| Formula | Space group | Case | Theory | Remark | Result | lab value |
|---|---|---|---|---|---|---|
| a-Y₂O₃/a-SiO₂ stack | - | Si atom (bonded to 4 O at 1.59 to 1.62 Å; 6.0 Å into the amorphous SiO2 from the interface) in a stack | r²SCAN ΔSCF on HSE06 geometries | atoms' shifts narrowly missed their lab check; one small model of the interface; the frozen core made Si's shifts 12% too large in test molecules | Si 2p core-electron binding energy shift (ΔCEBE), with the a-SiO₂ interior average set to zero 0.15 eV | - |
| Ge | Fd3̄m, no. 227 | compression ∥ [111], all other σ_ij = 0 | DFT-r2SCAN | - | shortest Ge–Ge bond length at peak stress among bonds present in the unstrained crystal 2.34 Å; longest Ge–Ge bond length at peak stress (bonds as defined in the unstrained crystal) 2.46 Å | - |
| hydrogenated amorphous carbon (a-C:H) with 36% H (modelled as C96H54) | - | one CO2 molecule, at one cell's bottleneck, in a ring of 24 C atoms, centred 2.03 Å from the nearest atom of the undisturbed glass, closest contact O to H 1.91 Å | PBE0-D3(BJ) on r²SCAN+rVV10 geometries | not checked against measurements; the glass is a bond-switching model; for the intact gas, which may also react with the glass | permeation activation energy E_P (maximum along the most favorable pathway through the glass, measured from the free gas) 0.88 eV; migration barrier from the lowest-energy site to the highest saddle point on the most favorable path through the glass 1.26 eV | - |
| adsorbed CHCCC on Mo(321) | - | - | rev-vdW-DF2 | - | shortest C–Mo bond length between adsorbate and surface 2.15 Å; r_max(C–C), adsorbate-internal bonds 1.48 Å; r(C–H) within the adsorbate 1.10 Å | - |
| Si–Si bond breaking by HCl attack on Si(OH)₃-SiH₃ in water (cluster model for Si) | - | 3 extra explicit H2O, [preassociated etchant] = 1 M, direct route, no adduct | B3LYP-D4/C-PCM | this method missed its lab check | G(top) − G(bottom) at 25 °C for the two points that set the ωB97M-V barrier 139.0 kJ mol⁻¹ | - |
| pristine Ru(0001) | - | reaction HfCp2Cl2 → Hf(C5H5)2Cl* + Cl* (HfCp2Cl2 = dichlorobis(cyclopentadienyl)hafnium) at a full inhibitor layer of butanethiol (bound by BuSH → C4H9S* + ½ H2; 5.7 per nm²), cell footprint 1.57 nm² | optB88-vdW//r²SCAN+rVV10 | not checked against measurements; a surface atom is drawn up, over an unknown barrier; from a constrained structure, not a true saddle; the inhibitors move aside, over an unknown barrier | transition-state level, with the zero of energy at the separated reactants 4.83 eV; E_a from the adsorbed state 5.54 eV; E_TS(inhibited) − E_TS(uninhibited), each at its best site 6.36 eV | - |
| amorphous indium gallium zinc oxide with an atomic ratio of In:Ga:Zn = 2:1:1 | - | O atom (bonded to 3 In at 2.09 to 2.14 Å), defect-free, melt-quenched sample 3 | r²SCAN with semicore states | such values missed their lab check; a learned potential made the glass | ¹⁷O quadrupole coupling constant (C_Q) 3.65 MHz | - |
| β-Si3N4 | P63/m | As on N's site, charge +1, spin 1/2, on the N site with 3 Si at a mean 1.73 Å, about C3h symmetry, nucleus: N with 3 Si at 1.71 to 1.74 Å, 3.01 Å from the atom with the most spin, mean of 6 alike | DFT-HSE06 | this charge is never the stable one | ¹⁴N principal hyperfine coupling constant (smallest in magnitude) 1.38 MHz; ¹⁴N HFC principal value A_ii (second largest in magnitude) 1.42 MHz; ¹⁴N hyperfine A-tensor eigenvalue with the largest absolute value 3.68 MHz; core-polarization contribution to the ¹⁴N isotropic hyperfine coupling constant -0.58 MHz | - |
| SiH₃(NiPr₂) on the fluorinated β-Ga₂O₃(010) surface carrying 2.9 terminal and 8.7 bridging F atoms per nm² | - | molecularly adsorbed at 0.73 per nm² | RPBE-D3//r²SCAN+rVV10 | not checked against measurements; the surface is metastable, as it has a lower form; at best metastable, as a reacted form is lower in r2SCAN+rVV10 | adsorption energy, negative when adsorption is favourable -1.16 eV | - |
| low-density amorphous InGaZnO₄ (5.24 g/cm³) | - | Zn atom (bonded to 4 O and 1 H; to 4 O without the defect; 1.81 Å from the defect) at interstitial H (charge -1; as H on metal; nearest metals Zn at 1.7 Å, Zn at 1.8 Å, In at 3.1 Å, In at 3.4 Å and Zn at 3.7 Å) | HSE06 on r²SCAN geometries | such values missed their lab check; a learned potential made the glass; the structure isn't a minimum in HSE06; usually not the lowest form at this charge; includes a lasting rearrangement of the glass | ⁶⁷Zn NMR quadrupolar coupling parameter C_Q -16.0 MHz | - |
| Al(CH₃)₃Br_ads → Al(CH₃)₃_ads + Br_ads on aluminum-terminated Al₃Ti(110) | - | - | r²SCAN+rVV10//rev-vdW-DF2 | the same calculation in rev-vdW-DF2 missed its lab check; only an estimate, as no saddle converged | intrinsic activation energy of the surface step, from the adsorbed reactant 0.25 eV | - |
| the reaction Ru(Cp)* → Ru* + (Cp)* on Al-terminated RuAl(100) | - | - | r²SCAN+rVV10//rev-vdW-DF2 | this method puts whole depositions too far uphill | reaction energy at infinite separation of the adsorbed species 1.77 eV | - |
| H-type WSe₂/MoSe₂ heterobilayer with AbA/CbC stacking (bottom/top) | - | stacking written from the bottom layer up, anion sites capitalized, lattice mismatch fully accommodated by strain | r²SCAN+rVV10 | not checked against measurements | energy relative to AbA BaB stacking 21.45 meV per unit cell; perpendicular distance between facing atomic planes of neighbouring layers 3.363 Å; out-of-plane potential difference (top minus bottom, in vacuum) -33.1 mV; rigid-layer shear (C) mode frequency 10.9 cm⁻¹; rigid-layer breathing mode frequency 24.7 cm⁻¹; interlayer electron transfer (bottom to top) 0.96 ×10¹² cm⁻² | - |
| pair of neutral Cs and Au atoms in vacuum | - | collision treated classically, repulsive wall only, lowest state found, as a function of relative translational energy | scalar-relativistic CCSD(T) | not checked against measurements; less sure, as one determinant describes the pair poorly | σ_m at 1000 eV 2.32 Å²; σ_m at 3000 eV 1.29 Å² | - |
| wurtzite GaN | P63mc | interstitial H, charge -1 | DFT-HSE06 | - | interatomic separation r(H-Ga) for the 3 Ga atoms closest to H 1.84 Å; harmonic hydrogen–gallium stretch constant for the 3 closest gallium atoms 1.2 eV/Å²; interatomic separation r(H-N) for the 3 N atoms closest to H 2.31 Å; harmonic hydrogen–nitrogen stretch constant for the 3 closest nitrogen atoms 2.9 eV/Å²; d(H–N) for the 4th–6th nearest N atoms 2.36 Å; H–N stretching force constant for the 4th to 6th nearest N atoms 3.3 eV/Å² | - |
| gas-phase unimolecular decomposition of the GeF₂ cation to GeF + F⁺ | - | - | ωB97M-V//ωB97X-D3(BJ) | not checked against measurements | dissociation energy D_0 11.53 eV | - |
| amorphous indium gallium zinc oxide with an atomic ratio of In:Ga:Zn = 3:1:2 | - | 13 non-hydroxyl O atoms (those within 4 Å of the defect) at interstitial H (charge +1; as a hydroxyl; nearest metals In at 2.6 Å, In at 2.6 Å, In at 2.7 Å, Ga at 2.8 Å and Ga at 2.9 Å) | DFT-r2SCAN | not checked against measurements; a learned potential made the glass; without the cell's charged background, about 0.2 eV higher per unit of positive charge | initial-state contribution to the mean oxygen 1s binding-energy shift from the same atoms in the absence of the defect 0.05 eV | - |
| N adlayer on PtSi(011) with Si termination, indexed with b < a < c | - | 1.58 nm² of surface per periodic cell | r²SCAN+rVV10//rev-vdW-DF2 | not checked against measurements; the surface itself rearranges; may be far too high, as forms that rebuild the surface were set aside | adlayer formation energy per adsorbate at 0.6/nm², with gas-phase N₂ as the reference state 0.57 eV | - |
| NH₂- and H-passivated Si(100)-2×1 (one of each per dimer, NH₂ lining one side of the row and H the other) | - | Cl atom (no bond to the surface; accepting 2 H bonds from N) of reacted Cl2 (split into Cl (on Si) and Cl (with no bond to the surface)), coverage 0.85 × 10¹⁴ cm⁻² | r²SCAN+rVV10 | other products may be lower | d_min(H···A) for H-bonds accepted from N 1.95 Å; vertical distance above the highest heavy atom of the adsorbate-free surface 0.9 Å | - |
| otherwise unpassivated Si(001)-(2×1) | - | reaction CH3* + H* → CH4(g) (recombinative desorption) at the two atoms of one dimer (Si-CH3 and Ge-H), cell cross-section 2.36 nm² parallel to the surface | HSE06-D3(BJ)//r²SCAN+rVV10 | not checked against measurements; other bonds change too; the surface rearranged as it relaxed | reaction energy with products at infinite separation 1.43 eV; reaction energy, final state = products on the surface before desorption 1.19 eV; energy required to desorb the gaseous product 0.24 eV | - |
| SiO₂ (amorphous, Si-CH₃ surface density 4.1/nm²) | - | reaction MoCl5 → MoCl4(CH3)* + Cl* (in which the surface's Si-C bond parts, with what it took from the surface in brackets), cell footprint 1.45 nm² | HSE06-D3(BJ)//r²SCAN+rVV10 with a ωB97M-V cluster correction | not checked against measurements; may include the release of crowding strain; one patch of a glass that a learned potential made; the slab may have a lower form | reaction energy to the adsorbed products, relative to the separated reactants -0.80 eV | - |
| Al(111) with 8.2 H/nm² on the terrace | - | etch step *AlH + *H → AlH2(g) (the Al is an adatom, and takes H from the terrace), simulation cell with a 1.10 nm² cross-section parallel to the surface | r²SCAN+rVV10 | the open-shell product is less sure | zero-point correction to the reaction energy to the separated products -0.10 eV | - |
| the first intermediate in the aqueous cleavage of the Si-N bond of Si(OH)F2-NHSiH3 (a cluster model of silicon nitride) by HF | - | 3 further explicit waters, etchant at 1 mol/L, associative path; at this point: adduct | ωB97M-V/SMD//B3LYP-D4 | - | WBI of the Si–N bond to the leaving group 0.77; IAO-derived charge of the silicon center 1.96 e; IAO atomic charge on the departing N atom -1.20 e | - |
| Rh(Co) Σ11 (113)/[11̄0] symmetric tilt grain boundary, fcc Rh host with Co at the boundary | - | areal solute density 1/0.84 nm⁻² | DFT-r2SCAN | not checked against measurements | E_seg^FS (substitutional site in bulk Rh → as-cleaved surface site, negative = bound) -0.22 eV | - |
| InP | - | Sb_In, charge state +2, free-carrier scattering neglected, defect concentration 1 × 10²⁰ cm⁻³ | HSE06 (partly with r²SCAN force constants) + T-matrix and Boltzmann transport | the same calculation in r2SCAN missed its lab check on dopants that give free carriers; the defect's scattering is probably a little low | average phonon-defect scattering rate at 0.5 THz due to force-constant changes only 0.0060 ns⁻¹; average phonon-defect scattering rate at 1 THz due to force-constant changes only 0.12 ns⁻¹; average phonon-defect scattering rate at 1.5 THz due to force-constant changes only 2.5 ns⁻¹; average phonon-defect scattering rate at 2 THz due to force-constant changes only 38 ns⁻¹; average phonon-defect scattering rate at 3 THz due to force-constant changes only 44 ns⁻¹ | - |
| amorphous indium gallium zinc oxide with an atomic ratio of In:Ga:Zn = 2:2:1 | - | O atom (bonded to 1 In, 1 Ga and 1 Zn at 1.82 to 2.24 Å), defect-free, melt-quenched sample 1 | DFT-r2SCAN | such values missed their lab check; a learned potential made the glass | ¹⁷O quadrupole coupling constant (C_Q) 6.45 MHz; quadrupole asymmetry parameter η 0.36 | - |
| wz-GaN with a cation-site Sc concentration of 16.7% | - | (0001) film, 0% epitaxial strain, one Ga₄₀Sc₈N₄₈ SQS supercell | r²SCAN+rVV10 | not checked against measurements | electromechanical coupling coefficient k_t² 4.3 % | - |
| HCOO on F-precovered Ir(111) (11.6 F/nm²) | - | 1.03 nm² of surface per periodic cell | rev-vdW-DF2 | - | net charge of the adsorbed species by Bader analysis -0.24 e; Δφ on adsorption -0.65 eV; highest unscaled harmonic adsorbate frequency ω_max 3036 cm⁻¹ | - |
| InAs | - | Zn_In | DD-RSH-CAM + a hydrogenic model with r²SCAN's band mass | spin-orbit coupling matters here, and is left out; this method missed its lab check | (0/-1) level relative to the valence band maximum 0.02 eV; (0/-1) level's depth below the conduction band minimum 0.51 eV | InAs (F-43m): defect level above the valence band 25 meV (for Zn, acceptor) |
| AlN | P6₃mc, no. 186 | I_2 stacking fault on (0001), 3% out-of-plane compression, with work against the resulting constant stress counted in the energy | HSE06 on r²SCAN geometries | not checked against measurements | fault energy per unit area 344 mJ/m² | - |
| sinoite (Si₂ON₂) | - | Hf_Si, chemical potentials referenced to the elemental phases | r²SCAN with HSE06 band edges | not converged with the cell's size; not checked against measurements | defect formation energy with E_F halfway between the VBM and CBM 0.25 eV; ground-state defect charge for E_F − E_V = E_g/2 0.00 e | - |
| the gas-phase dissociation SnCl3I → SnCl2I + Cl | - | - | ωB97M-V//ωB97X-D3(BJ) | not checked against measurements | bond cleavage energy at 0 K 3.50 eV | - |